Computed values

compound & symmetry & system & method & remark & result & lab value \\
\hline
InPd & R$\bar{3}$m & - & DFT-PBE & - & D(E) averaged from about 0.2 eV below to about 0.2 eV above E$_F$ 0.439 states/eV per atom; mean Fermi velocity ⟨v$_F$⟩ 7.862 10⁵ m/s & - \\
TaBaPO$_2$ & P4/mmm & - & DFT-PBEsol & - & D(E) averaged from about 0.2 eV below to about 0.2 eV above E$_F$ 0.210 states/eV per atom; arithmetic mean of the Voigt and Reuss shear moduli 81.75 GPa; polycrystalline Young's modulus (Hill) 205.7 GPa; C$_{11}$ 286.1 GPa; C$_{12}$ 136.2 GPa; C$_{13}$ 44.11 GPa & - \\
ZrSiGe$_2$ & R3m & - & DFT-PBEsol & doubtful & D(E) averaged from about 0.2 eV below to about 0.2 eV above E$_F$ 0.306 states/eV per atom & - \\
ordered NbSe$_{0.5}$Te$_{1.5}$ & P3m1 & - & LAK & - & D(E) averaged from about 0.2 eV below to about 0.2 eV above E$_F$ 0.947 states/eV per atom & - \\
MoZr$_2$N$_3$ & Immm & - & TPSS & - & D(E) averaged from about 0.2 eV below to about 0.2 eV above E$_F$ 0.414 states/eV per atom & - \\
ZrHf$_2$CN$_2$ & I4mm & - & DFT-PBEsol & - & D(E) averaged from about 0.2 eV below to about 0.2 eV above E$_F$ 0.240 states/eV per atom; direction-averaged ω$_p$ 6.743 eV; Drude plasma frequency for light polarized in the basal plane 7.327 eV; ω$_p$ ∥ c 5.390 eV; direction-averaged ρλ 10.14 10⁻¹⁶ Ω m²; product of resistivity and electron mean free path in the ab plane 8.772 10⁻¹⁶ Ω m² & - \\
MoAg & Cmmm & +2% uniaxial strain along [001] & DFT-PBEsol & - & D(E) averaged from about 0.2 eV below to about 0.2 eV above E$_F$ 0.735 states/eV per atom & - \\
NbWS2Se2 & - & sheet & DFT (LDA) & - & D(E) averaged from about 0.2 eV below to about 0.2 eV above E$_F$ 0.543 states/eV per atom & - \\
B2 LuAu & Pm-3m & +2% biaxial strain in the (001) plane & DFT (LDA) & doubtful: the k-mesh, or the interpolation on it, may be too coarse & D(E) averaged from about 0.2 eV below to about 0.2 eV above E$_F$ 0.500 states/eV per atom & - \\
ordered Si$_{0.5}$Ge$_{0.5}$ & P6$_3$/mmc & - & DFT-PBEsol & - & D(E) averaged from about 0.2 eV below to about 0.2 eV above E$_F$ 0.363 states/eV per atom; mean Fermi velocity ⟨v$_F$⟩ 11.16 10⁵ m/s; arithmetic mean of the Voigt and Reuss shear moduli 28.10 GPa; polycrystalline Young's modulus (Hill) 75.58 GPa; ΔE relative to Cm 266.0 meV per atom & - \\
Cu$_2$NBr & C2 & - & DFT (LDA) & - & D(E) averaged from about 0.2 eV below to about 0.2 eV above E$_F$ 0.536 states/eV per atom; mean Fermi velocity ⟨v$_F$⟩ 4.739 10⁵ m/s & - \\
Heusler MnRh2Sn & Fm-3m & - & DFT-PBE & - & D(E) averaged from about 0.2 eV below to about 0.2 eV above E$_F$ 0.478 states/eV per atom; mean Fermi velocity ⟨v$_F$⟩ 4.266 10⁵ m/s; spin polarization near E$_F$ 14.03 %; largest on-site spin moment 3.804 μB & - \\
SnGaCuAg$_5$ & Pmm2 & ε = +1.5% along [100], all other strain components zero & DFT-PBE & - & D(E) averaged from about 0.2 eV below to about 0.2 eV above E$_F$ 0.278 states/eV per atom; energy relative to the unstrained structure 1.497 meV per atom; uniaxial normal stress (compression negative) 1.868 GPa & - \\
NiCu5 & C2/m & +1% biaxial strain in the (001) plane & WC & - & D(E) averaged from about 0.2 eV below to about 0.2 eV above E$_F$ 0.425 states/eV per atom & - \\
NbW2 & Fmmm & - & DFT (LDA) & - & D(E) averaged from about 0.2 eV below to about 0.2 eV above E$_F$ 0.445 states/eV per atom; mean Fermi velocity ⟨v$_F$⟩ 8.374 10⁵ m/s & - \\
manganese gallium nitride & Pm$\bar{3}$m & (001) plane strained biaxially by +1.6% & DFT-r2SCAN & - & D(E) averaged from about 0.2 eV below to about 0.2 eV above E$_F$ 0.624 states/eV per atom; spin polarization near E$_F$ -38.15 %; largest on-site spin moment 2.963 μB & unstrained Mn3GaN (cubic, Pm-3m): ordered moment = 2.34 μB (for Mn, 4.2 K) \\
Nb2WMo3 & Cmm2 & -3% biaxial strain in the (001) plane & DFT-r2SCAN & - & D(E) averaged from about 0.2 eV below to about 0.2 eV above E$_F$ 0.498 states/eV per atom & - \\
NiPtCo$_2$ & C2/m & - & SCAN & - & D(E) averaged from about 0.2 eV below to about 0.2 eV above E$_F$ 0.844 states/eV per atom; mean Fermi velocity ⟨v$_F$⟩ 3.621 10⁵ m/s; spin polarization near E$_F$ -62.44 %; largest on-site spin moment 1.989 μB & - \\
SnCdTe2 & P4/mmm & - & PBEsol+D3(BJ) & - & D(E) averaged from about 0.2 eV below to about 0.2 eV above E$_F$ 0.233 states/eV per atom; mean Fermi velocity ⟨v$_F$⟩ 6.887 10⁵ m/s & - \\
Pt$_2$TiLi & Fm$\bar{3}$m & - & DFT-PBE & - & D(E) averaged from about 0.2 eV below to about 0.2 eV above E$_F$ 0.650 states/eV per atom; mean Fermi velocity ⟨v$_F$⟩ 4.926 10⁵ m/s & - \\
Re$_2$Na$_2$AsP & P4mm & - & DFT-PBE & - & D(E) averaged from about 0.2 eV below to about 0.2 eV above E$_F$ 0.500 states/eV per atom & - \\
HfZr3CN3 & Amm2 & - & DFT-PBE & - & D(E) averaged from about 0.2 eV below to about 0.2 eV above E$_F$ 0.273 states/eV per atom & - \\
Nb$_4$SiCN$_2$ & C2/m & (001) plane strained biaxially by +4.5% & DFT-PBE & - & D(E) averaged from about 0.2 eV below to about 0.2 eV above E$_F$ 0.469 states/eV per atom; energy relative to the unstrained structure 54.71 meV per atom; mean biaxial stress (tension positive) 13.13 GPa & - \\
IrAgCdSn & P21 & +0.8% biaxial strain in the (100) plane & DFT-PBE & - & D(E) averaged from about 0.2 eV below to about 0.2 eV above E$_F$ 0.245 states/eV per atom; energy relative to the unstrained structure 0.813 meV per atom; mean biaxial stress (tension positive) 0.999 GPa & - \\